tetragonal ZnPd₅As [P4/mmm]; MACE-MPA-0 (machine-learned potential); second-order elastic constant C44 62.27 GPa; polycrystalline Poisson's ratio ν (Hill average) 0.328; polycrystalline longitudinal sound velocity 4.555 km/s; aggregate shear-wave velocity VS 2.304 km/s; Debye temperature from elastic wave velocities 306.6 K
cubic RuPtGaAl [F4̄3m]; HISS; second-order elastic constant C44 113.2 GPa; polycrystalline Poisson's ratio ν (Hill average) 0.311; polycrystalline longitudinal sound velocity 5.544 km/s; aggregate shear-wave velocity VS 2.905 km/s; Debye temperature from elastic wave velocities 406.4 K